According to PBE, Zr3Ti4N7 (space group R3m) (+1.5% uniaxial strain along [0001]) has a cell parameter a of 3.106 angstrom, a c of 54.13 angstrom, a mass density of 6.204 g/cm³, an average distance from each atom to its closest neighbor of 2.192 angstrom, a shortest Zr nearest-neighbour distance of 2.268 angstrom and a distance from zirconium to the furthest atom in its first coordination sphere of 2.274 angstrom.

At the PBEsol level, monoclinic BaCaSb4 (space group Pm) shows a cell parameter a of 4.745 angstrom, a b-axis length of 4.318 angstrom, a c of 9.265 angstrom, a mass density of 5.966 g/cm³, an average distance from each atom to its closest neighbor of 3.088 angstrom and a ∠(a, c) of the conventional cell of 103.1 degrees.

At the PBE level, Mn3AlC (space group Pm-3m) (at 10 GPa) shows a cell parameter a of 3.749 angstrom, a mass density of 6.423 g/cm³, an average distance from each atom to its closest neighbor of 2.030 angstrom, a shortest Al nearest-neighbour distance of 2.651 angstrom, a distance from aluminum to the furthest atom in its first coordination sphere of 2.651 angstrom and a relative change in volume ΔV/V0 of -4.215 %. Experimentally, Mn3AlC (E2_1, Pm-3m) at ambient pressure has a = 3.872 Å.

According to rev-vdW-DF2, monoclinic PtPdSe2S2 (space group P2_1) (uniaxial strain ∥ [100]: +1.5%) has a cell parameter a of 5.713 angstrom, a b-axis length of 7.699 angstrom, a c of 5.737 angstrom, a mass density of 6.890 g/cm³, an average distance from each atom to its closest neighbor of 2.311 angstrom and a shortest Pd nearest-neighbour distance of 2.348 angstrom.

According to PBEsol, orthorhombic Ti3ZrSi4 (space group Pmmm) ((010) in-plane biaxial strain of +1.6%) has a cell parameter a of 3.746 angstrom, a b-axis length of 4.161 angstrom, a c of 7.763 angstrom, a mass density of 4.764 g/cm³, an average distance from each atom to its closest neighbor of 2.674 angstrom and a shortest Si nearest-neighbour distance of 2.645 angstrom.

According to PBE, Ni2GeSi (space group Pmc21) (-0.5% biaxial strain in the (100) plane) has a cell parameter a of 3.469 angstrom, a b-axis length of 5.706 angstrom, a c of 5.229 angstrom, a mass density of 6.999 g/cm³, an average distance from each atom to its closest neighbor of 2.316 angstrom and a shortest Si nearest-neighbour distance of 2.288 angstrom.

At the PBE level, LiF shows a cell parameter a of 4.059 angstrom, a mass density of 2.576 g/cm³, an average distance from each atom to its closest neighbor of 2.030 angstrom, a shortest Li nearest-neighbour distance of 2.030 angstrom and a distance from lithium to the furthest atom in its first coordination sphere of 2.030 angstrom. In experiments on LiF (Fm-3m), a = 4.017 Å and the density is 2.639 g/cm³ (single crystal, 298 K).

According to r2SCAN, Ti4Co7Ge3Si3 (space group R3m) (at 4 GPa) has a cell parameter a of 10.55 angstrom, a c of 6.476 angstrom, a mass density of 7.229 g/cm³, an average distance from each atom to its closest neighbor of 2.367 angstrom, a shortest Co nearest-neighbour distance of 2.270 angstrom and a distance from cobalt to the furthest atom in its first coordination sphere of 2.678 angstrom.